Relaxed structures from a DFT study of a neutral Pb atom on Ge's site in clean Ge(111)-2×2 with adatoms

They can include metastable forms and reference structures, such as a clean host or a free molecule. Learned potentials proposed many of the starting structures, and made any amorphous part.

A slab (Ge122H12Pb), relaxed in r2SCAN+rVV10 with the first 36 atoms held:
135
Lattice="13.8573 0 0 6.9286 12.0007 0 0 0 30" pbc="T T F"
H 4.619 0 6
H 11.548 0 6
H 1.155 2 6
H 8.083 2 6
H 4.619 4 6
H 11.548 4 6
H 8.083 6 6
H 15.012 6 6
H 4.619 8.001 6
H 11.548 8.001 6
H 8.083 10.001 6
H 15.012 10.001 6
Ge 4.619 0 7.54
Ge 11.548 0 7.54
Ge 1.155 2 7.54
Ge 8.083 2 7.54
Ge 4.619 4 7.54
Ge 11.548 4 7.54
Ge 8.083 6 7.54
Ge 15.012 6 7.54
Ge 4.619 8.001 7.54
Ge 11.548 8.001 7.54
Ge 8.083 10.001 7.54
Ge 15.012 10.001 7.54
Ge 0 0 8.357
Ge 6.929 0 8.357
Ge 3.464 2 8.357
Ge 10.393 2 8.357
Ge 6.929 4 8.357
Ge 13.857 4 8.357
Ge 3.464 6 8.357
Ge 10.393 6 8.357
Ge 6.929 8.001 8.357
Ge 13.857 8.001 8.357
Ge 10.393 10.001 8.357
Ge 17.322 10.001 8.357
Ge 13.861 0.009 10.791
Ge 3.458 2.001 10.792
Ge 10.393 2 10.805
Ge 6.934 4.009 10.791
Ge 13.861 3.992 10.791
Ge 3.464 6.001 10.803
Ge 10.383 6 10.791
Ge 6.931 7.996 10.792
Ge 13.86 8.007 10.792
Ge 10.393 10.001 10.803
Ge 17.311 10.002 10.791
Ge 13.863 11.994 10.791
Ge 2.309 0.001 11.624
Ge 9.238 -0.001 11.63
Ge 5.778 2 11.566
Ge 12.703 2 11.63
Ge 2.309 3.998 11.624
Ge 9.238 4 11.629
Ge 5.776 6 11.624
Ge 12.7 5.996 11.566
Ge 9.237 7.999 11.624
Ge 16.166 8.002 11.624
Ge 12.705 10 11.624
Ge 19.629 10.004 11.566
Ge 5.781 2 13.994
Ge 12.699 5.994 13.994
Ge 19.628 10.007 13.994
Ge 2.304 0.008 14.079
Ge 12.711 2 14.089
Ge 2.304 3.992 14.079
Ge 9.234 4.008 14.089
Ge 5.784 6 14.079
Ge 9.234 7.992 14.079
Ge 16.162 8.009 14.079
Ge 12.712 10.001 14.079
Ge 16.162 11.993 14.089
Ge 4.635 0.026 14.849
Ge 4.634 3.972 14.849
Ge 14.981 6 14.849
Ge 4.636 8.026 14.849
Ge 11.564 7.973 14.849
Ge 8.053 9.999 14.849
Ge 1.157 1.999 14.941
Ge 8.062 1.999 14.872
Ge 11.559 4.018 14.872
Ge 8.083 6.001 14.941
Ge 15.012 9.998 14.941
Ge 18.488 11.981 14.871
Ge 4.658 0.078 17.3
Ge 8.005 2.002 17.335
Ge 4.659 3.923 17.3
Ge 11.585 4.069 17.335
Ge 14.924 6.006 17.3
Ge 11.594 7.927 17.299
Ge 4.665 8.075 17.3
Ge 7.996 9.998 17.3
Ge 18.515 11.934 17.334
Ge 1.155 2.001 17.414
Ge 8.082 6.003 17.414
Ge 15.011 10.001 17.414
Ge 3.465 6 17.72
Ge 10.393 9.999 17.721
Ge 10.393 1.999 17.826
Ge 0.01 0.001 18.259
Ge 3.458 2 18.265
Ge 6.925 4.01 18.259
Ge 13.867 4 18.259
Ge 10.387 6.009 18.259
Ge 6.931 7.996 18.264
Ge 13.86 8.006 18.265
Ge 17.316 9.993 18.259
Ge 13.853 11.992 18.259
Ge 17.314 6.014 20.114
Ge 10.385 10.016 20.115
Ge 10.385 2.014 20.256
Ge 6.833 0.132 20.757
Ge 3.639 2.009 20.767
Ge 6.831 3.881 20.756
Ge 13.791 4.148 20.756
Ge 10.546 6.026 20.756
Ge 13.763 7.854 20.766
Ge 6.837 8.159 20.767
Ge 17.475 9.993 20.756
Ge 6.859 11.865 20.756
Ge 9.256 0.041 21.298
Ge 12.658 2.006 21.3
Ge 9.253 3.975 21.305
Ge 2.372 4.099 21.276
Ge 5.657 6.016 21.276
Ge 16.209 7.907 21.28
Ge 9.283 8.11 21.276
Ge 12.586 9.996 21.276
Ge 9.298 11.918 21.281
Ge 5.786 2.004 22.009
Ge 12.693 5.992 22.008
Ge 19.621 10.018 22.008
Ge 17.319 6.006 22.708
Ge 10.39 10.005 22.708
Pb 10.391 2.004 23.129

A slab (Ge122H12Pb), relaxed in r2SCAN+rVV10 with the first 36 atoms held:
135
Lattice="13.8573 0 0 6.9286 12.0007 0 0 0 30" pbc="T T F"
H 4.619 0 6
H 11.548 0 6
H 1.155 2 6
H 8.083 2 6
H 4.619 4 6
H 11.548 4 6
H 8.083 6 6
H 15.012 6 6
H 4.619 8.001 6
H 11.548 8.001 6
H 8.083 10.001 6
H 15.012 10.001 6
Ge 4.619 0 7.54
Ge 11.548 0 7.54
Ge 1.155 2 7.54
Ge 8.083 2 7.54
Ge 4.619 4 7.54
Ge 11.548 4 7.54
Ge 8.083 6 7.54
Ge 15.012 6 7.54
Ge 4.619 8.001 7.54
Ge 11.548 8.001 7.54
Ge 8.083 10.001 7.54
Ge 15.012 10.001 7.54
Ge 0 0 8.357
Ge 6.929 0 8.357
Ge 3.464 2 8.357
Ge 10.393 2 8.357
Ge 6.929 4 8.357
Ge 13.857 4 8.357
Ge 3.464 6 8.357
Ge 10.393 6 8.357
Ge 6.929 8.001 8.357
Ge 13.857 8.001 8.357
Ge 10.393 10.001 8.357
Ge 17.322 10.001 8.357
Ge 13.861 0.01 10.792
Ge 3.456 2.001 10.792
Ge 10.393 2.001 10.805
Ge 6.935 4.009 10.791
Ge 13.86 3.992 10.79
Ge 3.464 6.001 10.805
Ge 10.382 5.999 10.791
Ge 6.932 7.995 10.791
Ge 13.861 8.008 10.792
Ge 10.392 10.001 10.805
Ge 17.311 10.002 10.792
Ge 13.863 11.994 10.79
Ge 2.309 0.002 11.627
Ge 9.237 0 11.63
Ge 5.777 2 11.562
Ge 12.703 2.001 11.63
Ge 2.307 3.998 11.624
Ge 9.238 4.001 11.631
Ge 5.778 6 11.626
Ge 12.701 5.998 11.562
Ge 9.236 7.997 11.626
Ge 16.165 8.002 11.627
Ge 12.705 10.002 11.624
Ge 19.63 10.002 11.561
Ge 5.78 2.001 13.989
Ge 12.698 5.996 13.989
Ge 19.628 10.005 13.986
Ge 2.306 0.009 14.084
Ge 12.709 2.002 14.088
Ge 9.235 4.006 14.09
Ge 16.158 3.992 14.08
Ge 5.786 6 14.082
Ge 9.233 7.99 14.082
Ge 16.161 8.008 14.084
Ge 12.714 10.004 14.08
Ge 16.162 11.996 14.088
Ge 4.631 3.972 14.845
Ge 4.637 8.026 14.847
Ge 11.566 7.976 14.845
Ge 8.052 9.998 14.847
Ge 4.638 0.029 14.854
Ge 1.153 1.999 14.944
Ge 8.055 2 14.872
Ge 11.562 4.025 14.872
Ge 14.977 5.998 14.854
Ge 15.014 10.002 14.943
Ge 18.491 11.976 14.864
Ge 8.085 5.997 14.95
Ge 4.665 0.076 17.308
Ge 8.001 2 17.33
Ge 4.657 3.921 17.295
Ge 11.589 4.071 17.33
Ge 14.923 5.998 17.308
Ge 11.597 7.928 17.295
Ge 4.663 8.074 17.298
Ge 7.998 9.999 17.298
Ge 18.513 11.937 17.318
Ge 15.007 1.999 17.418
Ge 8.083 6.001 17.429
Ge 15.016 10.004 17.418
Ge 3.466 5.996 17.723
Ge 10.395 9.997 17.724
Ge 10.39 2.005 17.806
Ge 3.455 1.998 18.262
Ge 6.919 4.004 18.266
Ge 13.861 3.994 18.278
Ge 10.395 6.01 18.266
Ge 6.93 7.998 18.261
Ge 13.863 8.007 18.262
Ge 17.323 9.996 18.26
Ge 6.932 11.997 18.26
Ge 13.861 11.994 18.278
Ge 17.253 6.034 20.116
Ge 10.399 10.077 20.116
Ge 10.419 1.956 20.201
Ge 6.644 3.866 20.745
Ge 10.651 6.18 20.745
Ge 6.862 0.151 20.783
Ge 3.6 2.011 20.763
Ge 13.76 4.134 20.783
Ge 13.78 7.889 20.763
Ge 6.843 8.149 20.76
Ge 17.505 9.967 20.753
Ge 6.866 11.826 20.754
Ge 9.317 0.024 21.282
Ge 12.642 1.944 21.282
Ge 16.205 4.103 21.282
Ge 5.598 6.032 21.282
Ge 16.203 7.929 21.292
Ge 9.299 8.169 21.282
Ge 12.595 10.019 21.283
Ge 9.282 11.933 21.292
Pb 9.221 4.03 21.632
Ge 5.72 1.98 22.033
Ge 12.747 6.037 22.033
Ge 5.778 9.994 22.023
Ge 17.288 6.014 22.716
Ge 10.398 10.036 22.716
Ge 10.521 1.779 22.796

A slab (Ge122H12Pb), relaxed in r2SCAN+rVV10 with the first 36 atoms held:
135
Lattice="13.8573 0 0 6.9286 12.0007 0 0 0 30" pbc="T T F"
H 4.619 0 6
H 11.548 0 6
H 1.155 2 6
H 8.083 2 6
H 4.619 4 6
H 11.548 4 6
H 8.083 6 6
H 15.012 6 6
H 4.619 8.001 6
H 11.548 8.001 6
H 8.083 10.001 6
H 15.012 10.001 6
Ge 4.619 0 7.54
Ge 11.548 0 7.54
Ge 1.155 2 7.54
Ge 8.083 2 7.54
Ge 4.619 4 7.54
Ge 11.548 4 7.54
Ge 8.083 6 7.54
Ge 15.012 6 7.54
Ge 4.619 8.001 7.54
Ge 11.548 8.001 7.54
Ge 8.083 10.001 7.54
Ge 15.012 10.001 7.54
Ge 0 0 8.357
Ge 6.929 0 8.357
Ge 3.464 2 8.357
Ge 10.393 2 8.357
Ge 6.929 4 8.357
Ge 13.857 4 8.357
Ge 3.464 6 8.357
Ge 10.393 6 8.357
Ge 6.929 8.001 8.357
Ge 13.857 8.001 8.357
Ge 10.393 10.001 8.357
Ge 17.322 10.001 8.357
Ge 0.005 0.009 10.791
Ge 3.455 2.001 10.791
Ge 10.393 2.001 10.805
Ge 6.933 4.008 10.791
Ge 13.862 3.993 10.791
Ge 3.464 6.001 10.805
Ge 10.383 6 10.791
Ge 6.933 7.992 10.791
Ge 13.861 8.01 10.791
Ge 10.393 10.001 10.805
Ge 17.311 10.002 10.791
Ge 13.861 11.994 10.791
Ge 2.31 0.002 11.628
Ge 5.774 2 11.562
Ge 12.705 2 11.627
Ge 2.309 3.998 11.628
Ge 9.237 4.001 11.628
Ge 5.776 5.999 11.628
Ge 12.702 6 11.56
Ge 9.237 7.998 11.627
Ge 16.166 8.002 11.627
Ge 5.774 10 11.56
Ge 12.705 10.001 11.628
Ge 16.165 11.999 11.628
Ge 5.774 2 13.988
Ge 12.702 6 13.984
Ge 5.774 10.001 13.984
Ge 2.306 0.009 14.085
Ge 12.713 2 14.084
Ge 2.306 3.991 14.085
Ge 9.232 4.008 14.085
Ge 5.784 5.999 14.085
Ge 9.233 7.991 14.084
Ge 16.162 8.009 14.083
Ge 12.713 10.002 14.086
Ge 16.16 11.993 14.086
Ge 4.636 0.028 14.86
Ge 1.156 1.999 14.948
Ge 8.05 1.999 14.86
Ge 4.636 3.97 14.859
Ge 11.563 4.027 14.852
Ge 8.084 5.999 14.948
Ge 14.981 5.999 14.851
Ge 4.636 8.027 14.851
Ge 11.564 7.973 14.852
Ge 8.053 10 14.852
Ge 15.013 10 14.948
Ge 18.492 11.973 14.852
Ge 4.663 0.077 17.315
Ge 7.995 2.001 17.315
Ge 4.663 3.924 17.314
Ge 11.59 4.079 17.304
Ge 14.922 6 17.303
Ge 11.594 7.924 17.303
Ge 4.664 8.078 17.303
Ge 7.994 10.004 17.304
Ge 18.52 11.922 17.303
Ge 15.011 2.001 17.424
Ge 8.083 6.002 17.425
Ge 15.012 10.001 17.424
Ge 10.395 1.998 17.724
Ge 3.464 6 17.723
Ge 10.393 9.998 17.724
Ge 13.857 0.003 18.267
Ge 3.459 2 18.276
Ge 6.931 4.005 18.276
Ge 13.857 3.998 18.266
Ge 10.39 6.002 18.267
Ge 6.931 8 18.266
Ge 13.86 8.001 18.267
Ge 17.32 9.998 18.267
Ge 13.86 11.995 18.276
Ge 10.397 2.015 20.116
Ge 17.308 6.024 20.115
Ge 10.381 10.006 20.116
Ge 6.879 0.088 20.774
Ge 3.56 2.009 20.774
Ge 6.874 3.922 20.774
Ge 13.742 4.162 20.766
Ge 10.584 6.029 20.767
Ge 13.771 7.829 20.767
Ge 6.847 8.182 20.766
Ge 17.513 9.99 20.767
Ge 20.666 11.85 20.767
Ge 9.319 0.073 21.258
Ge 12.594 2.005 21.29
Ge 9.314 3.942 21.262
Ge 16.183 4.11 21.257
Ge 5.671 6.042 21.256
Ge 16.214 7.919 21.294
Ge 9.289 8.097 21.289
Ge 12.6 9.968 21.258
Ge 9.251 11.906 21.262
Ge 12.701 6.003 22.04
Ge 19.63 10.004 22.04
Pb 5.773 2.003 22.402
Ge 10.388 2.004 22.703
Ge 17.321 6.003 22.702
Ge 10.391 10.007 22.703

A slab (Ge122H12Pb), relaxed in r2SCAN+rVV10 with the first 36 atoms held:
135
Lattice="13.8573 0 0 6.9286 12.0007 0 0 0 30" pbc="T T F"
H 4.619 0 6
H 11.548 0 6
H 1.155 2 6
H 8.083 2 6
H 4.619 4 6
H 11.548 4 6
H 8.083 6 6
H 15.012 6 6
H 4.619 8.001 6
H 11.548 8.001 6
H 8.083 10.001 6
H 15.012 10.001 6
Ge 4.619 0 7.54
Ge 11.548 0 7.54
Ge 1.155 2 7.54
Ge 8.083 2 7.54
Ge 4.619 4 7.54
Ge 11.548 4 7.54
Ge 8.083 6 7.54
Ge 15.012 6 7.54
Ge 4.619 8.001 7.54
Ge 11.548 8.001 7.54
Ge 8.083 10.001 7.54
Ge 15.012 10.001 7.54
Ge 0 0 8.357
Ge 6.929 0 8.357
Ge 3.464 2 8.357
Ge 10.393 2 8.357
Ge 6.929 4 8.357
Ge 13.857 4 8.357
Ge 3.464 6 8.357
Ge 10.393 6 8.357
Ge 6.929 8.001 8.357
Ge 13.857 8.001 8.357
Ge 10.393 10.001 8.357
Ge 17.322 10.001 8.357
Ge 0.006 0.008 10.792
Ge 3.448 2.001 10.789
Ge 10.393 2.001 10.806
Ge 6.932 4.01 10.792
Ge 13.863 3.994 10.792
Ge 3.464 6.001 10.807
Ge 10.383 6.003 10.792
Ge 6.936 7.987 10.789
Ge 13.865 8.015 10.789
Ge 10.393 10.001 10.807
Ge 17.312 10 10.792
Ge 13.86 11.993 10.792
Ge 5.766 2 11.55
Ge 12.706 6.007 11.55
Ge 5.778 9.994 11.55
Ge 2.309 0 11.633
Ge 12.705 2 11.628
Ge 2.309 3.999 11.633
Ge 9.237 4.002 11.628
Ge 5.775 6 11.633
Ge 9.238 7.999 11.633
Ge 16.167 8.001 11.633
Ge 12.704 10.001 11.633
Ge 16.165 11.998 11.628
Ge 5.754 2 13.97
Ge 12.713 6.017 13.97
Ge 5.784 9.983 13.97
Ge 2.305 0.007 14.092
Ge 12.714 2 14.087
Ge 2.305 3.993 14.093
Ge 9.232 4.01 14.085
Ge 5.782 6 14.093
Ge 9.235 7.993 14.093
Ge 16.163 8.008 14.092
Ge 12.711 10.001 14.093
Ge 16.161 11.991 14.087
Ge 8.028 1.999 14.831
Ge 11.576 4.048 14.831
Ge 18.505 11.951 14.832
Ge 4.636 0.027 14.866
Ge 4.636 3.971 14.866
Ge 14.98 5.999 14.866
Ge 4.636 8.028 14.866
Ge 11.565 7.971 14.866
Ge 8.052 10 14.866
Ge 1.155 1.999 14.953
Ge 8.084 6 14.953
Ge 15.013 10 14.953
Ge 4.671 0.077 17.323
Ge 7.964 2.001 17.286
Ge 4.672 3.924 17.323
Ge 11.607 4.104 17.286
Ge 14.919 5.994 17.323
Ge 11.587 7.916 17.323
Ge 18.515 8.085 17.324
Ge 7.991 10.009 17.324
Ge 18.537 11.896 17.288
Ge 1.158 2.001 17.431
Ge 8.082 6.004 17.431
Ge 15.01 9.999 17.431
Ge 10.395 1.997 17.469
Ge 3.465 5.999 17.738
Ge 10.394 9.999 17.738
Ge 13.861 0.016 18.301
Ge 3.463 2 18.281
Ge 6.941 4.011 18.301
Ge 13.86 3.985 18.3
Ge 10.378 5.995 18.301
Ge 6.929 7.999 18.281
Ge 13.858 8.002 18.281
Ge 17.306 10.005 18.301
Ge 13.869 11.99 18.3
Pb 10.379 2.026 20.051
Ge 17.313 6.014 20.132
Ge 10.386 10.016 20.132
Ge 6.834 0.134 20.817
Ge 3.631 2.009 20.783
Ge 6.829 3.877 20.817
Ge 13.789 4.149 20.818
Ge 10.549 6.025 20.817
Ge 13.767 7.86 20.783
Ge 6.842 8.151 20.783
Ge 17.478 9.992 20.818
Ge 6.858 11.861 20.818
Ge 2.374 4.102 21.301
Ge 5.652 6.015 21.3
Ge 16.212 7.902 21.307
Ge 9.287 8.114 21.3
Ge 12.582 9.996 21.301
Ge 9.301 11.913 21.306
Ge 9.238 0.008 21.454
Ge 12.697 2.005 21.455
Ge 9.23 4.014 21.476
Ge 5.763 2.004 22.051
Ge 12.705 6.012 22.051
Ge 5.777 9.995 22.051
Ge 17.319 6.004 22.727
Ge 10.391 10.004 22.726
Ge 10.392 2.002 22.835

A slab (Ge122H12Pb), relaxed in r2SCAN+rVV10 with the first 36 atoms held:
135
Lattice="13.8573 0 0 6.9286 12.0007 0 0 0 30" pbc="T T F"
H 4.619 0 6
H 11.548 0 6
H 1.155 2 6
H 8.083 2 6
H 4.619 4 6
H 11.548 4 6
H 8.083 6 6
H 15.012 6 6
H 4.619 8.001 6
H 11.548 8.001 6
H 8.083 10.001 6
H 15.012 10.001 6
Ge 4.619 0 7.54
Ge 11.548 0 7.54
Ge 1.155 2 7.54
Ge 8.083 2 7.54
Ge 4.619 4 7.54
Ge 11.548 4 7.54
Ge 8.083 6 7.54
Ge 15.012 6 7.54
Ge 4.619 8.001 7.54
Ge 11.548 8.001 7.54
Ge 8.083 10.001 7.54
Ge 15.012 10.001 7.54
Ge 0 0 8.357
Ge 6.929 0 8.357
Ge 3.464 2 8.357
Ge 10.393 2 8.357
Ge 6.929 4 8.357
Ge 13.857 4 8.357
Ge 3.464 6 8.357
Ge 10.393 6 8.357
Ge 6.929 8.001 8.357
Ge 13.857 8.001 8.357
Ge 10.393 10.001 8.357
Ge 17.322 10.001 8.357
Ge 0.005 0.009 10.792
Ge 3.456 2 10.792
Ge 10.393 2.001 10.805
Ge 6.933 4.009 10.793
Ge 13.86 3.993 10.79
Ge 3.464 6.002 10.805
Ge 10.384 6 10.791
Ge 6.932 7.993 10.791
Ge 13.862 8.009 10.792
Ge 10.393 10.002 10.804
Ge 17.312 10 10.79
Ge 13.861 11.994 10.792
Ge 2.31 0.001 11.628
Ge 5.774 2.001 11.567
Ge 12.705 2 11.629
Ge 2.307 3.998 11.622
Ge 9.238 4.002 11.629
Ge 5.776 6.001 11.63
Ge 12.703 6 11.562
Ge 9.237 7.999 11.621
Ge 16.166 8.002 11.629
Ge 5.774 10.001 11.562
Ge 12.704 10.001 11.629
Ge 16.167 11.997 11.622
Ge 5.776 2.003 13.994
Ge 12.704 5.999 13.988
Ge 5.773 10.001 13.988
Ge 2.306 0.008 14.086
Ge 12.714 2.001 14.088
Ge 9.234 4.01 14.088
Ge 16.158 3.991 14.076
Ge 5.784 6.001 14.089
Ge 9.234 7.993 14.075
Ge 16.162 8.01 14.087
Ge 12.711 10.002 14.087
Ge 16.164 11.989 14.076
Ge 11.561 7.971 14.85
Ge 4.636 0.028 14.861
Ge 1.158 2 14.948
Ge 8.061 1.992 14.851
Ge 4.625 3.976 14.851
Ge 11.564 4.027 14.859
Ge 8.088 6.006 14.946
Ge 14.983 5.998 14.854
Ge 4.635 8.027 14.859
Ge 8.053 9.996 14.85
Ge 15.012 10.003 14.947
Ge 18.49 11.974 14.854
Ge 4.66 0.074 17.317
Ge 8 1.998 17.303
Ge 4.657 3.927 17.303
Ge 11.593 4.076 17.314
Ge 14.927 5.999 17.307
Ge 11.584 7.917 17.302
Ge 18.518 8.079 17.313
Ge 7.992 9.992 17.302
Ge 18.517 11.927 17.307
Ge 1.159 2 17.424
Ge 8.086 6.007 17.422
Ge 15.009 10.005 17.424
Ge 10.396 2 17.749
Ge 17.321 6.003 17.748
Ge 10.39 9.994 17.725
Ge 6.931 4.003 18.222
Ge 6.929 0 18.279
Ge 3.464 2.001 18.28
Ge 13.864 3.996 18.268
Ge 10.39 5.995 18.283
Ge 6.926 7.996 18.282
Ge 13.852 8.003 18.251
Ge 17.315 10.004 18.268
Ge 6.933 11.997 18.251
Ge 10.422 2.027 20.148
Ge 17.307 6.05 20.147
Ge 10.369 9.983 20.119
Ge 13.753 7.849 20.743
Ge 20.693 11.843 20.744
Ge 6.833 0.098 20.793
Ge 3.592 1.975 20.794
Ge 13.782 4.147 20.77
Ge 10.611 6.023 20.786
Ge 6.828 8.201 20.786
Ge 17.48 10.017 20.769
Pb 6.792 3.777 20.968
Ge 9.302 0.112 21.285
Ge 12.653 1.979 21.267
Ge 16.224 4.117 21.286
Ge 16.164 7.957 21.271
Ge 9.279 8.08 21.309
Ge 12.578 9.959 21.265
Ge 9.256 11.882 21.27
Ge 9.455 3.912 21.426
Ge 5.575 6.147 21.42
Ge 12.742 6.01 22.037
Ge 19.615 10.042 22.036
Ge 5.604 1.71 22.217
Ge 10.525 1.951 22.744
Ge 17.206 6.096 22.744
Ge 10.387 9.997 22.711

A slab (Ge122H12Pb), relaxed in r2SCAN+rVV10 with the first 36 atoms held:
135
Lattice="13.8573 0 0 6.9286 12.0007 0 0 0 30" pbc="T T F"
H 4.619 0 6
H 11.548 0 6
H 1.155 2 6
H 8.083 2 6
H 4.619 4 6
H 11.548 4 6
H 8.083 6 6
H 15.012 6 6
H 4.619 8.001 6
H 11.548 8.001 6
H 8.083 10.001 6
H 15.012 10.001 6
Ge 4.619 0 7.54
Ge 11.548 0 7.54
Ge 1.155 2 7.54
Ge 8.083 2 7.54
Ge 4.619 4 7.54
Ge 11.548 4 7.54
Ge 8.083 6 7.54
Ge 15.012 6 7.54
Ge 4.619 8.001 7.54
Ge 11.548 8.001 7.54
Ge 8.083 10.001 7.54
Ge 15.012 10.001 7.54
Ge 0 0 8.357
Ge 6.929 0 8.357
Ge 3.464 2 8.357
Ge 10.393 2 8.357
Ge 6.929 4 8.357
Ge 13.857 4 8.357
Ge 3.464 6 8.357
Ge 10.393 6 8.357
Ge 6.929 8.001 8.357
Ge 13.857 8.001 8.357
Ge 10.393 10.001 8.357
Ge 17.322 10.001 8.357
Ge 13.861 0.01 10.793
Ge 3.445 2.001 10.787
Ge 10.393 2.001 10.808
Ge 6.934 4.009 10.793
Ge 13.86 3.992 10.793
Ge 3.464 6.001 10.806
Ge 10.383 6 10.793
Ge 6.938 7.985 10.787
Ge 13.866 8.018 10.787
Ge 10.393 10.001 10.806
Ge 17.312 10.002 10.793
Ge 13.862 11.994 10.793
Ge 5.763 2 11.544
Ge 12.708 6.01 11.544
Ge 5.779 9.991 11.544
Ge 2.307 0 11.631
Ge 9.238 0 11.638
Ge 12.702 2 11.638
Ge 9.239 4 11.638
Ge 16.164 4 11.631
Ge 5.776 5.998 11.631
Ge 9.239 7.998 11.631
Ge 16.168 8.003 11.631
Ge 12.704 10.003 11.631
Ge 5.751 2 13.961
Ge 12.714 6.02 13.961
Ge 5.786 9.98 13.961
Ge 2.304 0.005 14.09
Ge 12.712 2 14.101
Ge 9.233 4.009 14.101
Ge 16.161 3.995 14.09
Ge 5.781 5.998 14.09
Ge 9.236 7.993 14.09
Ge 16.165 8.008 14.09
Ge 12.71 10.003 14.09
Ge 16.162 11.992 14.101
Ge 8.015 1.999 14.844
Ge 11.582 4.059 14.844
Ge 18.511 11.94 14.843
Ge 4.633 0.029 14.863
Ge 4.633 3.97 14.863
Ge 14.98 6.002 14.863
Ge 4.638 8.026 14.863
Ge 11.567 7.973 14.863
Ge 8.052 9.997 14.863
Ge 1.158 1.999 14.952
Ge 8.082 6.002 14.952
Ge 15.011 9.997 14.952
Ge 4.637 0.072 17.32
Ge 7.788 2.002 17.29
Ge 4.637 3.93 17.32
Ge 11.694 4.257 17.29
Ge 14.94 6.021 17.32
Ge 11.599 7.95 17.32
Ge 4.67 8.052 17.321
Ge 8.013 9.982 17.321
Ge 18.623 11.746 17.289
Ge 15.007 2 17.427
Ge 8.085 5.997 17.427
Ge 15.014 10.005 17.427
Pb 10.393 1.999 17.609
Ge 3.464 5.999 17.741
Ge 10.394 10 17.742
Ge 3.451 2.001 18.284
Ge 6.884 4.035 18.301
Ge 13.908 4.02 18.299
Ge 10.385 6.056 18.301
Ge 6.935 7.989 18.284
Ge 13.863 8.012 18.283
Ge 17.314 9.946 18.3
Ge 6.98 11.98 18.3
Ge 13.814 11.967 18.299
Ge 17.315 6.014 20.137
Ge 10.384 10.014 20.138
Ge 10.384 2.015 20.247
Ge 6.844 0.149 20.802
Ge 3.628 2.008 20.785
Ge 6.84 3.861 20.804
Ge 13.77 4.148 20.802
Ge 10.558 6.007 20.804
Ge 13.768 7.862 20.785
Ge 6.843 8.148 20.785
Ge 17.487 10.011 20.803
Ge 20.695 11.863 20.803
Ge 16.22 4.099 21.308
Ge 5.662 6.005 21.31
Ge 16.215 7.915 21.312
Ge 9.29 8.1 21.31
Ge 12.59 10.004 21.309
Ge 9.288 11.916 21.313
Ge 9.29 0.098 21.357
Ge 12.591 2.005 21.357
Ge 9.286 3.918 21.364
Ge 5.764 2.002 22.049
Ge 12.706 6.01 22.049
Ge 5.776 9.996 22.049
Ge 17.318 6.004 22.736
Ge 10.391 10.005 22.736
Ge 10.391 2.004 22.85
